DFT results

AgNiSn (space group F-43m) was studied in LDA, where its bulk modulus B_0 equals 128 GPa.
MgPb2Zn3Te6 (space group Pmm2) was studied in SCAN (remark: doubtful: it includes the strain energy of another functional's geometry), where its ΔH_f equals -0.40 eV atom⁻¹.
Within PBEsol, Y2SbTe (space group Imma) is found to have an average volume per atom of 28.4 Å3/atom.
YZn2Sn2 (space group P4/nmm) was studied in PET-OMat-S (machine-learned potential) (remark: doubtful: it relaxed to a cell whose proportions differ from the given one's by over 8%), where its ΔH_f equals -0.20 eV atom⁻¹.
WMo2SiN2 (space group P4mm) was studied in BEEF-vdW, where its average volume per atom equals 12.0 Å3/atom.
Fe2InGa3Se8 (space group C2) (non-spin-polarized) was studied in rev-vdW-DF2, where its electronic DOS in a window of about ±0.4 eV centered on the Fermi energy equals 0.907 states/eV per atom.
Within PBEsol, Ga5PAs4 (space group R-3m) (remark: doubtful) is found to have an electronic DOS in a window of about ±0.2 eV centered on the Fermi energy of 0.534 states/eV per atom.
InGa4P2Bi3 (space group Imm2) was studied in PET-MAD-S 1.6 (machine-learned potential), where its average volume per atom equals 27.7 Å3/atom.
Within LAK, AgAlSiTe4 (space group I-4) is found to have a ΔH_f of -0.27 eV atom⁻¹.
CaAl2P2 (space group P63/mmc) was studied in PBEsol, where its G_Hill equals 46.86 GPa, its VRH Young's modulus equals 115.3 GPa, its c11 equals 142.2 GPa, its c12 equals 38.89 GPa and its c13 equals 37.27 GPa.
CaPd3Si2 (space group P6/mmm) was studied in r2SCAN, where its ΔH_f equals -0.75 eV atom⁻¹.
Within MACE-MPA-0 (machine-learned potential), Zr2VNiGe2 (space group P-4m2) is found to have an average volume per atom of 16.7 Å3/atom.
Within HSE06, Ga4SbAs3 (space group Pm) is found to have an average volume per atom of 24.3 Å3/atom.
CsUTiTe5 (space group Pmma) was studied in HSEsol, where its highest spin moment of any atom equals 2.196 μB.
Within r2SCAN, GaIn4AsBi4 (space group R3m) is found to have a ΔH_f of -0.06 eV atom⁻¹.
Within rev-vdW-DF2, W3Se2Te4 (space group P-6m2) (remark: doubtful: two programs disagree under rev-vdW-DF2) is found to have a computed bandgap of 0.50 eV.